Calculated properties

We ran MACE-MPA-0 (machine-learned potential) on AgAu3Cd2O8 (P-1, No. 2) and found that its bulk elastic modulus is 98 GPa.